Computed values

LAK on r2SCAN geometries predicts that an O atom (bonded to 1 In, 1 Ga and 1 Zn; 2.66 Å from the defect) at interstitial H (charge -1; as H on metal; nearest metals Ga at 1.6 Å, In at 2.2 Å, Zn at 2.6 Å, Zn at 2.7 Å and Ga at 3.6 Å) in amorphous In-Ga-Zn oxide (In:Ga:Zn = 1:1:2) (remark: such values missed their lab check; a learned potential made the glass; usually not the lowest form at this charge; includes a lasting rearrangement of the glass) has a ¹⁷O quadrupole coupling C_Q (eQV_zz/h) of 3.90 MHz.

HSE06 gives the P–vacancy pair in diamond-cubic germanium (N↑ − N↓ equivalent to 0 μB at q = -1 and 1 μB at q = -2) (remark: the spin is unsure; depends on the cell's size; such barriers missed their lab check, and real ones can be far lower) a ΔE_b for electron capture, q = -1 (classical, from potential energy curves along the configuration coordinate) of 0.18 eV and an E_b (Marcus), electron capture, q = -1 of 0.32 eV.

r2SCAN ΔSCF on r2SCAN+rVV10 geometries gives a surface Hf atom (bonded to 6 O, and to S of the adsorbate; 1.3 Å below the adsorbate-free surface's top heavy atom) beside reacted MeSH (split into CH3S (on Hf) and H (on O)) on clean (-111)-oriented monoclinic HfO2 surface (adsorption density 0.76 nm⁻²) (remark: its lab check passed, but had no case like this; its calibration, in a metal, may not carry over; other products may be lower; less sure for a transition metal in a compound) a Hf 4f7/2 core-level binding energy (CLBE, from the surface's pre-adsorption vacuum level, aligned to one measured peak) of 21.44 eV.

HSE06-D3(BJ)//r2SCAN+rVV10 with a ωB97M-V cluster correction gives the etch step (*Ge)2(*SiH)Ge• + SF4(g) → (*Ge)2(*SiH)GeF + SF3(g) (the dangling bond taking F from SF4) on H-terminated Si0.5Ge0.5(100)-(2×1) with one H per dimer atom (in-plane cell area of 1.22 nm²) (remark: not checked against measurements; a structure isn't fully relaxed; one random arrangement of the alloy) an energy of the separated products relative to the separated reactants of -0.69 eV.

PBEsol on r2SCAN geometries gives vanadium in place of an tantalum atom in amorphous Ta39Al14N47 (mean across local environments, one per site) (remark: not checked against measurements; a learned potential made the glass; sites were chosen for an easy hop of the host's atom) a binding energy to a neighboring Ta vacancy (positive = attractive) of -0.33 eV, an E_m into a neighbouring V_Ta of 0.98 eV and a vacancy-mechanism activation energy referenced to Ta self-diffusion, ΔE_m − E_b with E_b positive for attraction of -0.20 eV.

RPBE//rev-vdW-DF2 predicts that RhCl3 on Al/Rh-terminated RhAl(110) with 4.9 preadsorbed C2H5 per nm² (A = 1.01 nm²) (remark: the same calculation in rev-vdW-DF2 missed its lab check on clean surfaces; an adsorbed state may be short-lived; it may split as it lands) has an adsorption energy difference from the bare surface (positive if weaker) of 2.02 eV.

LAK on r2SCAN geometries predicts that a Ga atom (bonded to 4 O; 2.82 Å from the defect) at an O vacancy holding one H (charge +1; as H on metal; the missing O was bonded to 3 Ga; nearest metals Ga at 1.9 Å, Ga at 2.4 Å, Ga at 2.8 Å, Zn at 2.9 Å and Zn at 3.4 Å) in amorphous Ga-Zn mixed oxide with a molar Ga-to-Zn ratio of 1:1 (remark: such values missed their lab check; a learned potential made the glass) has a ⁷¹Ga quadrupole coupling C_Q (eQV_zz/h) of -19.9 MHz.

HSE06 on r2SCAN geometries gives ZnSe (F-43m) with 6.25% of the Zn atoms replaced by Cu (1.4×10²¹ cm⁻³) (periodically repeated neutral dopants, lattice constants fixed at the undoped r2SCAN values, no SOC) (remark: not checked against measurements) a penetration of the Fermi level into the valence band of 0.115 eV and a CBM position above E_F of 2.317 eV.